Simulation summary

La$_{8}$Ti$_{7}$TcSb$_{8}$O$_{48}$ (space group No. 149) by r²SCANh => calculated VBM–CBM gap 2.97 eV
RbTi$_{2}$O$_{4}$ (space group No. 2) by DFT (r2SCAN) => theoretical density 4.16 g/cm^3, energy above the lowest-energy combination of other phases 20 meV atom⁻¹, atomization energy per atom 6.06 eV per atom
TlBO$_{3}$ (space group No. 167) by DFT (r2SCAN) => rigidity modulus 45 GPa, E 122 GPa
Sr$_{6}$Ti$_{4}$IrNbV$_{12}$O$_{48}$ (space group No. 1) by DFT (r2SCAN) => magnetization M 0.00 μB/atom
cubic La3NdSi4O5N6 (space group P213) by DFT (r2SCAN) => theoretical density 5.14 g/cm^3
Mg$_{2}$MnTiN$_{4}$ (space group No. 10) by DFT (PBEsol) => magnetization M 0.00 μB/atom
Sn$_{7}$Nb$_{12}$O$_{44}$(100) surface (space group No. 2) by DFT (r2SCAN) => specific surface energy 1.15 J/m2
CuMoO$_{4}$ (space group No. 15) by r²SCAN+U => theoretical density 3.44 g/cm^3, energy above the lowest-energy combination of other phases 55 meV atom⁻¹